Cu3Na3P2S6Se2 in P1 / PBEsol+D3 (remark: doubtful: it includes the strain energy of another functional's geometry) / mixing energy relative to Na3Cu3P2S8 and Na3Cu3P2Se8 in the P1 structure -1.868 meV per atom